the pre-reaction complex of the gas-phase ligand exchange MoOF4 + Zn(C2H5)2 → MoO(C2H5)F3 + Zn(C2H5)F (spin singlet) was studied in r2SCAN-D4//ωB97X-D3(BJ) (remark: not checked against measurements), where its enthalpy at 298 K relative to the separated reactants equals -27.5 kJ/mol.